{"compound": "IrO5SrZn", "space_group": "C2/c, no. 15", "system": "Ir_{Zn} (q = 0), supercell of 32 atoms", "method": "MGGAC", "density of states N(E) averaged over approximately EF ± 0.4 eV [states/eV per atom]": 0.246, "degree of spin polarisation around EF [%]": -63.52, "net μ_spin per cell [Bohr magnetons]": 9, "highest spin magnetic moment among all atomic sites [Bohr magnetons]": 1.293}
{"compound": "NScZr", "space_group": "P3m1, no. 156", "system": "C_{N}, 1 of 9 replaced", "method": "r2SCAN+D3(BJ)-ATM", "density of states N(E) averaged over approximately EF ± 0.4 eV [states/eV per atom]": 0.693}
{"compound": "CaGeRhSi2", "space_group": "I4mm, no. 107", "system": "Va_{Ca} (q = 0), supercell of 25 atoms", "method": "vdW-DF-cx", "density of states N(E) averaged over approximately EF ± 0.4 eV [states/eV per atom]": 0.424}
{"compound": "Mo2TaW3", "space_group": "P4/mmm, no. 123", "method": "PBEsol", "density of states N(E) averaged over approximately EF ± 0.4 eV [states/eV per atom]": 0.456, "Voigt–Reuss–Hill shear modulus [GPa]": 138.8, "modulus of elasticity (Hill average) [GPa]": 358.9, "elastic stiffness constant C11 [GPa]": 507.9, "elastic stiffness constant C12 [GPa]": 183.5, "elastic stiffness constant C13 [GPa]": 178.4}
{"compound": "Ca2IrSi", "space_group": "R3m", "system": "neutral Si vacancy, 28-atom cell", "method": "HISS", "density of states N(E) averaged over approximately EF ± 0.4 eV [states/eV per atom]": 0.507}
{"compound": "Co4IrZr", "space_group": "F-43m, no. 216", "system": "Zn_{Co}, 1 of 16 replaced", "method": "HSE06", "density of states N(E) averaged over approximately EF ± 0.4 eV [states/eV per atom]": 0.409, "degree of spin polarisation around EF [%]": -18.68, "net μ_spin per cell [Bohr magnetons]": 31.47, "highest spin magnetic moment among all atomic sites [Bohr magnetons]": 2.160}
{"compound": "Y4Ni6TlInGe8", "space_group": "I-42m", "method": "r2SCAN", "density of states N(E) averaged over approximately EF ± 0.4 eV [states/eV per atom]": 0.362, "mixing enthalpy with respect to P-4m2 Y2Ni3TlGe4 and P-4m2 Y2Ni3InGe4 [meV per atom]": 0.271}
{"compound": "Ge2PtZr6", "space_group": "P31m, no. 157", "system": "Pt_{Ge} (q = 0), supercell of 27 atoms", "method": "PBEsol", "density of states N(E) averaged over approximately EF ± 0.4 eV [states/eV per atom]": 0.989}